formula & system & theory & remark & energy to split into adsorbed clusters of 4 and 2 atoms [eV] \\
\hline
Zn cluster with 6 atoms on Ir(111) & minimum-energy configuration found, non-reacted with the surface & PBEsol & the same calculation in r2SCAN+rVV10 missed its lab check; a larger cell may hold a lower, longer shape & 0.68 \\